Simulation summary

Task: estimate the DFT (r2SCAN) result for Ba2Si(BF4)2F6 (space group C2/m).
Answer: shear modulus 13 GPa and E 35 GPa

Q: What does DFT (r2SCAN) give for orthorhombic CoNi<sub>2</sub> (space group Pnma)?
A: The shear modulus is 86 GPa and the E is 229 GPa.

Task: estimate the DFT (r2SCAN) result for MnFe2Pt (space group P4/mmm).
Answer: shear modulus 45 GPa and E 124 GPa

Task: estimate the DFT (r2SCAN) result for rhombohedral Nb<sub>3</sub>W<sub>3</sub>Mn<sub>7</sub> (space group R3m).
Answer: shear modulus 111 GPa and E 268 GPa